First-principles data

Q: What does DFT (r2SCAN) give for an O atom (bonded to 1 Ga and 3 Zn at 1.88 to 2.13 Å) in a-InGaZnO4 (cooling rate 3 K/ps) (quenched structure 8, no defects) (remark: such values missed their lab check; a learned potential made the glass)?
A: The C_Q (e²qQ/h) of ¹⁷O is 2.43 MHz and the ηQ is 0.79.

Q: What does r2SCAN+rVV10 give for wurtzite GaN with Gd on 16.7% of the cation sites ((0001) film at +1% biaxial strain, one quasi-random Ga40Gd8N48 cell, uniform polarization reversal through the layered hexagonal structure)?
A: The half the switched polarization along c is 116.4 μC cm⁻², the mean displacement of the anion sublattice relative to the cation sublattice is 1.201 Å and the Z* of an anion averaged over its travel is -3.02 e.

Task: estimate the transition-state theory on optB88-vdW//r2SCAN+rVV10 result for tricarbonyl(trimethylenemethane)ruthenium adsorbed on a full inhibitor layer of butanethiol (bound by BuSH → C4H9S* + ½ H2; 5.9 per nm²) on Mo(110) (clean surface) (1.54 nm² supercell, gas pressure 10 Pa) (remark: not checked against measurements; with estimated vibrations).
Answer: log10 of the equilibrium fractional coverage of the molecular (non-dissociated) precursor state at 250 °C, ignoring its reactions -9.9

Q: What does RPBE on rescaled r2SCAN geometries give for a free-standing 0.51 nm thick (100) film of NiSi (Pnma) (8 atomic layers, both faces Si-terminated and cut 0.87 Å above the next Ni layer) (remark: this method missed its lab check on elements' work functions)?
A: The Φ is 4.77 eV.

Task: estimate the DD-r2SCAN + one-dimensional multiphonon theory with HSE06 coupling result for S on N's site in beta-Si3N4 (P63/m) (on the N site with 3 Si neighbours at a mean 1.74 Å, net spin 0 μB at charge -1 and 1 μB at charge -2, in a metastable form at charge -1) (remark: it has rearranged away from the named sites; one charge is never the lowest (negative U); from an extrapolated curve; such values missed their lab check badly, and real capture can be far faster).
Answer: direct non-radiative multiphonon capture cross-section for electrons at 300 K, defect initially in charge state -1 1.5e-18 cm²

Task: estimate the DFT (r2SCAN) result for W_Si at the (011) twin boundary in C54 TiSi2 (most stable site, one solute atom per 1.13 nm², with a the shortest axis and c the longest).
Answer: shortest W-Si distance from the solute 2.45 Å, shortest W-Ti distance from the solute 2.57 Å, Bader charge of the W solute -0.27 e and Voronoi polyhedral volume of the W solute atom 14.3 Å3

Q: What does HSE06-D3(BJ)//r2SCAN+rVV10 give for MoCl5 adsorbed on a full inhibitor layer of pivalic acid (bound by tBuCOOH + OH* → C5H9O2* + H2O; 2.8 per nm²), less one molecule per cell, on amorphous SiO2 with 4.1 OH per nm² (1.45 nm² cell) (remark: not checked against measurements; one patch of a glass that a learned potential made; the slab has a lower form)?
A: The energy of molecular adsorption, with negative values meaning bound is -1.12 eV.

Task: estimate the harmonic transition-state theory on optB88-vdW//rev-vdW-DF2 result for CH2OH* → CH2* + OH* on Ni(111) (remark: the same calculation in rev-vdW-DF2 missed its lab check on barriers).
Answer: log₁₀ of the forward rate constant kf (s⁻¹) at 200 °C 7.0, log₁₀ of the forward rate constant kf (s⁻¹) at 300 °C 8.1, log₁₀ of the forward rate constant kf (s⁻¹) at 400 °C 8.9 and common logarithm of the rate constant of the back reaction in s⁻¹ per site, at 300 °C and unit coverages 1.2

Task: estimate the a collision-limit estimate on PBE0-D3(BJ) result for the gas-phase reaction SnH3(NHtBu) → SnH3 + NHtBu (remark: not checked against measurements).
Answer: log10(k∞,max/s⁻¹) at 200 °C -11.1, log10(k∞,max/s⁻¹) at 300 °C -5.9 and log10(k∞,max/s⁻¹) at 400 °C -2.3

Task: estimate the harmonic transition-state theory on optB88-vdW//rev-vdW-DF2 result for the reaction MoH2Cp2* + H* → MoH2(Cp)* + CpH* on Mo/N-terminated β-Mo2N(001) (remark: the same calculation in rev-vdW-DF2 missed its lab check on barriers; the saddle is only one stage's, and another may be higher; DFT didn't follow the whole path).
Answer: log₁₀(k1/s⁻¹), forward step, per site with θ = 1 for each adsorbed reactant, T = 200 °C -2.8, log₁₀(k1/s⁻¹), forward step, per site with θ = 1 for each adsorbed reactant, T = 300 °C 0.0, log₁₀(k1/s⁻¹), forward step, per site with θ = 1 for each adsorbed reactant, T = 400 °C 2.0 and common logarithm of the rate constant of the back reaction in s⁻¹ per site, at 300 °C and unit coverages -3.1

Task: estimate the r2SCAN+rVV10 result for HfCl4 adsorbed on a full inhibitor layer of trimethoxy(propyl)silane (bound by Si(nPr)(OMe)3 → SiC6H15O3* + ½ H2; 1.8 per nm²), less one molecule per cell, on Pt(111) (clean surface) (supercell area of 1.67 nm²).
Answer: shortest distance from the molecule's Cl to the surface's Pt 2.43 Å, shortest distance from the molecule's Hf to the surface's Pt 2.69 Å, height of the precursor's Hf relative to the undisturbed layer's topmost non-H atom -3.0 Å and Bader charge of the adsorbate -0.06 e

Task: estimate the transition-state theory on rev-vdW-DF2//r2SCAN+rVV10 result for tetrakis(dimethylamido)titanium adsorbed on a full inhibitor layer of acetic acid (bound by AcOH → C2H3O2* + ½ H2; 7.6 per nm²), less one molecule per cell, on Ru(0001) (clean surface) (1.57 nm² supercell, gas pressure 10 Pa) (remark: not checked against measurements; with estimated vibrations).
Answer: log10 of the equilibrium fractional coverage of the molecular (non-dissociated) precursor state at 250 °C, ignoring its reactions -11.0

Task: estimate the ωB97M-V//ωB97X-D3(BJ) result for the gas-phase dissociation Mo(CO)(PF3)⁻ → Mo(PF3)⁻ + CO (remark: not checked against measurements; a ground state's spin is unsure; spin-contaminated).
Answer: dissociation energy at 0 K 2.03 eV

Task: estimate the DFT (r2SCAN) result for an N-Ga2Al dangling bond near the polar Al0.25Ga0.75N/Si3N4 interfaces (1.0 Å into the Al0.25Ga0.75N from interface 2, the N face, (000-1), of Al0.25Ga0.75N against Si3N4, total charge +1, reaction: N-H + H on an anion → bare N + H2) (remark: one path at one site in one model; the bonds that change differ from those named; a doubtful saddle; no saddle lies above both ends; more than one step, with one saddle converged; a lower spin state wasn't relaxed; not checked against measurements).
Answer: E(TS) − E(neutral DB) − E(H2, gas) − E(hole at Al0.25Ga0.75N VBM) -0.56 eV

Task: estimate the transition-state theory on rev-vdW-DF2//r2SCAN+rVV10 result for the reaction O-H* + AlMe2(OiPr) → O-AlMe(OiPr)* + CH4 (first ligand exchange) on m-ZrO2(001) surface hydroxylated with 7.5 bridge-bonded OH per nm² (surface supercell of 1.07 nm²) (remark: r2SCAN+rVV10 missed its lab check on barriers).
Answer: log10 k_ads→TS (k in s⁻¹) at 100 °C 5.1, log10 k_ads→TS (k in s⁻¹) at 200 °C 6.7, log10 k_ads→TS (k in s⁻¹) at 300 °C 7.8 and log10 k_ads→TS (k in s⁻¹) at 400 °C 8.5

Task: estimate the r2SCAN-D4//ωB97X-D3(BJ) result for the gas-phase dissociative ionization e⁻ + SiH(OMe)2 → SiH(OMe) + OCH3⁺ (rearranged) + 2 e⁻ (remark: not checked against measurements).
Answer: 0 K thermochemical threshold energy 10.85 eV